{"compound": "amorphous In-Ga-Zn-O (In:Ga:Zn = 4:1:1)", "system": "O atom (bonded to 3 In at 2.07 to 2.23 Å), defect-free, quenched sample 2", "method": "LAK on r²SCAN geometries", "remark": "such values missed their lab check; a learned potential made the glass", "quadrupole coupling C_Q of ¹⁷O [MHz]": 4.56}
{"compound": "glassy InGaZnO₄", "system": "O atom (bonded to 1 In and 2 Zn at 1.89 to 2.11 Å), defect-free, quenched sample 4", "method": "r²SCAN with semicore states", "remark": "such values missed their lab check; a learned potential made the glass", "quadrupole coupling C_Q of ¹⁷O [MHz]": 4.81}
{"compound": "amorphous In-Ga-Zn-O (In:Ga:Zn = 1:1:2)", "system": "O atom (bonded to 1 In and 3 Zn; 3.41 Å from the defect) at an O vacancy holding two H (charge +2; as one H on metal and a hydroxyl; the missing O was bonded to 1 In, 1 Ga and 2 Zn; nearest metals In at 2.0 Å, Zn at 2.2 Å, Zn at 2.4 Å, Ga at 2.6 Å and Zn at 3.5 Å)", "method": "HSE06 on r²SCAN geometries", "remark": "such values missed their lab check; a learned potential made the glass; includes a lasting rearrangement of the glass", "quadrupole coupling C_Q of ¹⁷O [MHz]": -3.28}
{"compound": "amorphous ternary oxide containing indium and gallium in a mole ratio of 3 to 1", "system": "O atom (bonded to 3 In at 1.98 to 2.07 Å), defect-free, quenched sample 2", "method": "r²SCAN", "remark": "such values missed their lab check; a learned potential made the glass", "quadrupole coupling C_Q of ¹⁷O [MHz]": 5.55, "field-gradient asymmetry η": 0.33}
{"compound": "amorphous In-Ga-Zn-O (In:Ga:Zn = 3:1:1)", "system": "O atom (bonded to 1 In and 3 Zn; 3.78 Å from the defect) at an O vacancy (charge 0; the missing O was bonded to 2 In and 1 Zn; nearest metals In at 1.7 Å, Zn at 1.8 Å, In at 1.9 Å, In at 3.3 Å and Zn at 3.3 Å)", "method": "LAK on r²SCAN geometries", "remark": "such values missed their lab check; a learned potential made the glass; it may ionize in a larger cell; includes a lasting rearrangement of the glass; the sign means little, as η is near 1", "quadrupole coupling C_Q of ¹⁷O [MHz]": 2.30}
{"compound": "amorphous In-Ga-Zn oxide (In:Ga:Zn = 5:1:3)", "system": "O atom (bonded to 3 In and 1 Zn; 3.40 Å from the defect) at an O vacancy (charge +2; the missing O was bonded to 3 In; nearest metals In at 2.3 Å, In at 2.6 Å, In at 2.6 Å, Zn at 2.9 Å and In at 2.9 Å)", "method": "HSE06 on r²SCAN geometries", "remark": "such values missed their lab check; a learned potential made the glass", "quadrupole coupling C_Q of ¹⁷O [MHz]": -2.50}
{"compound": "amorphous In-Ga-Zn-O (In:Ga:Zn = 4:2:3)", "system": "O atom (bonded to 1 In, 1 Ga and 1 Zn at 1.89 to 2.08 Å), defect-free, quenched sample 1", "method": "r²SCAN with semicore states", "remark": "such values missed their lab check; a learned potential made the glass", "quadrupole coupling C_Q of ¹⁷O [MHz]": -2.15}
{"compound": "amorphous In-Ga-Zn-O (In:Ga:Zn = 3:1:2)", "system": "O atom (bonded to 2 In, 1 Ga and 1 Zn at 1.93 to 2.20 Å), defect-free, quenched sample 7", "method": "r²SCAN with semicore states", "remark": "such values missed their lab check; a learned potential made the glass", "quadrupole coupling C_Q of ¹⁷O [MHz]": 1.04}
{"compound": "amorphous ternary oxide containing indium and zinc in a mole ratio of 2 to 1", "system": "O atom (bonded to 2 In and 2 Zn; 3.98 Å from the defect) at an O vacancy holding two H (charge +2; as one H on metal and a hydroxyl; the missing O was bonded to 2 In and 2 Zn; nearest metals In at 2.0 Å, Zn at 2.1 Å, In at 2.7 Å, Zn at 3.3 Å and Zn at 3.4 Å)", "method": "r²SCAN", "remark": "such values missed their lab check; a learned potential made the glass", "quadrupole coupling C_Q of ¹⁷O [MHz]": 1.91, "field-gradient asymmetry η": 0.79}
{"compound": "amorphous Ga-Zn oxide (Ga:Zn = 2:1)", "system": "O atom (bonded to 1 Ga and 3 Zn at 1.97 to 2.26 Å), defect-free, quenched sample 2", "method": "r²SCAN", "remark": "such values missed their lab check; a learned potential made the glass", "quadrupole coupling C_Q of ¹⁷O [MHz]": 2.87, "field-gradient asymmetry η": 0.82}
{"compound": "amorphous ternary oxide containing indium and zinc in a mole ratio of 1 to 3", "system": "O atom (bonded to 1 In and 3 Zn; 3.56 Å from the defect) at an O vacancy holding one H (charge +1; as H on metal; the missing O was bonded to 1 In and 3 Zn; nearest metals In at 1.9 Å, Zn at 2.0 Å, Zn at 2.0 Å, Zn at 2.3 Å and Zn at 3.4 Å)", "method": "LAK on r²SCAN geometries", "remark": "such values missed their lab check; a learned potential made the glass; includes a lasting rearrangement of the glass", "quadrupole coupling C_Q of ¹⁷O [MHz]": 4.02}
{"compound": "glassy In₂O₃", "system": "O atom (bonded to 4 In at 2.06 to 2.18 Å), defect-free, quenched sample 2", "method": "r²SCAN", "remark": "such values missed their lab check; a learned potential made the glass", "quadrupole coupling C_Q of ¹⁷O [MHz]": 1.51, "field-gradient asymmetry η": 0.84}
{"compound": "amorphous In-Ga-Zn-O (In:Ga:Zn = 1:1:4)", "system": "O atom (bonded to 2 In and 2 Zn; 3.24 Å from the defect) at an O vacancy holding one H (charge -1; as H on metal; the missing O was bonded to 4 Zn; nearest metals Zn at 1.9 Å, Zn at 2.1 Å, Zn at 2.1 Å, Zn at 2.8 Å and Zn at 3.0 Å)", "method": "r²SCAN", "remark": "such values missed their lab check; a learned potential made the glass; it may ionize in a larger cell; metals trap two of the electrons, and in HSE06 such forms are almost never as stable as charge +1", "quadrupole coupling C_Q of ¹⁷O [MHz]": -2.90, "field-gradient asymmetry η": 0.10}
{"compound": "amorphous In-Ga-Zn-O (In:Ga:Zn = 2:1:3)", "system": "O atom (bonded to 1 In, 1 Ga and 1 Zn; 3.39 Å from the defect) at interstitial H (charge -1; as H on metal; nearest metals Zn at 1.6 Å, Zn at 1.7 Å, In at 2.9 Å, In at 3.1 Å and Zn at 3.3 Å)", "method": "r²SCAN", "remark": "such values missed their lab check; a learned potential made the glass; usually not the lowest form at this charge", "quadrupole coupling C_Q of ¹⁷O [MHz]": 3.81, "field-gradient asymmetry η": 0.87}
{"compound": "amorphous In-Ga-Zn-O (In:Ga:Zn = 1:3:2)", "system": "O atom (bonded to 1 In, 1 Ga and 2 Zn at 1.83 to 2.30 Å), defect-free, quenched sample 5", "method": "HSE06 on r²SCAN geometries", "remark": "such values missed their lab check; a learned potential made the glass", "quadrupole coupling C_Q of ¹⁷O [MHz]": -3.31}
{"compound": "amorphous In-Ga-Zn-O (In:Ga:Zn = 1:2:1)", "system": "O atom (bonded to 1 In and 2 Ga; 3.64 Å from the defect) at an O vacancy (charge 0; the missing O was bonded to 3 In; nearest metals In at 1.8 Å, In at 2.0 Å, In at 2.6 Å, Ga at 3.4 Å and Ga at 4.0 Å)", "method": "HSE06 on r²SCAN geometries", "remark": "such values missed their lab check; a learned potential made the glass; includes a lasting rearrangement of the glass", "quadrupole coupling C_Q of ¹⁷O [MHz]": 5.25}
{"compound": "amorphous In-Ga-Zn oxide (In:Ga:Zn = 2:3:1)", "system": "O atom (bonded to 1 In and 3 Ga; to 3 Ga without the defect; 2.46 Å from the defect) at interstitial H (charge -1; as H on metal; nearest metals Ga at 1.8 Å, In at 2.0 Å, Ga at 2.8 Å, Ga at 3.0 Å and Ga at 3.2 Å)", "method": "r²SCAN", "remark": "such values missed their lab check; a learned potential made the glass; usually not the lowest form at this charge", "quadrupole coupling C_Q of ¹⁷O [MHz]": 3.41, "field-gradient asymmetry η": 0.41}
{"compound": "amorphous In-Ga-Zn-O (In:Ga:Zn = 5:1:6)", "system": "O atom (bonded to 1 In and 3 Zn; 2.67 Å from the defect) at interstitial H (charge +1; as a hydroxyl; nearest metals Zn at 2.5 Å, In at 2.5 Å, Ga at 2.6 Å, Zn at 2.7 Å and Zn at 3.0 Å)", "method": "HSE06 on r²SCAN geometries", "remark": "such values missed their lab check; a learned potential made the glass; includes a lasting rearrangement of the glass; the sign means little, as η is near 1", "quadrupole coupling C_Q of ¹⁷O [MHz]": 2.36}
{"compound": "amorphous ternary oxide containing indium and zinc in a mole ratio of 1 to 1", "system": "O atom (bonded to 3 In and 1 Zn; 3.49 Å from the defect) (the higher in coupling of 2 such) at an O vacancy (charge 0; the missing O was bonded to 1 In and 3 Zn; nearest metals Zn at 1.5 Å, Zn at 1.7 Å, Zn at 1.7 Å, Zn at 2.7 Å and In at 3.0 Å)", "method": "r²SCAN", "remark": "such values missed their lab check; a learned potential made the glass; it may ionize in a larger cell; includes a lasting rearrangement of the glass; the sign means little, as η is near 1", "quadrupole coupling C_Q of ¹⁷O [MHz]": 2.82, "field-gradient asymmetry η": 0.95}
{"compound": "amorphous In-Ga-Zn-O (In:Ga:Zn = 2:1:1)", "system": "O atom (bonded to 3 In and 1 Zn; 3.94 Å from the defect) at interstitial H (charge -1; as H on metal; nearest metals In at 1.8 Å, Zn at 1.9 Å, Zn at 1.9 Å, Zn at 2.3 Å and Ga at 3.2 Å)", "method": "HSE06 on r²SCAN geometries", "remark": "such values missed their lab check; a learned potential made the glass; usually not the lowest form at this charge", "quadrupole coupling C_Q of ¹⁷O [MHz]": -1.25}
{"compound": "amorphous In-Ga-Zn-O (In:Ga:Zn = 2:2:1)", "system": "O atom (bonded to 1 In, 2 Ga and 1 Zn; 3.81 Å from the defect) at interstitial H (charge +1; as a hydroxyl; nearest metals Ga at 2.5 Å, Ga at 2.5 Å, In at 2.6 Å, Ga at 2.7 Å and In at 3.1 Å)", "method": "r²SCAN", "remark": "such values missed their lab check; a learned potential made the glass", "quadrupole coupling C_Q of ¹⁷O [MHz]": 3.56, "field-gradient asymmetry η": 0.65}